Computed values

Compound, Symmetry, System, Theory, Result, experiment
Heusler TiCo2Sn, Fm-3m, "(110) surface, 8.6 Å film", PBE, mean NN distance 2.482 Å; film thickness t from the outermost nuclear positions 6.986 Å; minimum interatomic distance 2.395 Å, -
L12 Pb3Na, -, "(111) slab, d_slab = 8.4 Å", r2SCAN, calculated band-gap energy 0.00 eV, "bulk Pb3Na (cubic, Pm-3m): band gap 0 eV (a metal, no gap)"
MgZnI4, P2/m, "sheet, 1 layer", PBEsol+D3(BJ), electron affinity χ 3.95 eV, -
ordered BiSeI0.75Br0.25, #6, -, r2SCAN, ρ 6.508 g cm⁻³; mean NN distance 2.875 Å; a 8.866 Å; unit cell dimension b 4.230 Å; length of lattice vector c 10.97 Å; lattice angle β of the conventional cell 91.02 deg, -
TaMoW2N4, #156, -, r2SCAN, average DOS within approximately ±0.2 eV of the Fermi level 0.309 states/eV per atom, -
YSb, #216, "La(Y) center, substituted fraction x = 1/16", PBE0@PBE, calculated width of the largest electronic gap close to EF 2.785 eV; calculated occupied-unoccupied gap 2.785 eV, -
AlPO4, #4, -, HSE06, calculated band-gap energy 7.12 eV, AlPO4 (phase not stated): optical gap 8.1 eV
VWS4, #187, "Vac(S)^× center (next to 3 W), 24-atom simulation cell", r2SCAN+D3(BJ), average DOS within approximately ±0.4 eV of the Fermi level 0.212 states/eV per atom; spin polarization P close to the Fermi level -47.60 %; net spin magnetic moment per cell 3.832 Bohr magnetons; largest local spin magnetic moment μ_spin 1.001 Bohr magnetons, -